compound  space group  theory  me* [m_e]
iron diindium tetraselenide (FeIn₂Se₄)  I4̄  r2SCAN+rVV10  2.40